ordered Zr0.5Ti0.5Al2 (F-43m, cubic) | r2SCAN | plasma frequency: 1.56 eV | rms Fermi velocity: 3.13 ×10⁵ m/s | resistivity times mean free path: 70.2 ×10⁻¹⁶ Ω m²
Na3InCr2S6 (C2/m, monoclinic) | r2SCAN | formation energy: -1.20 eV per atom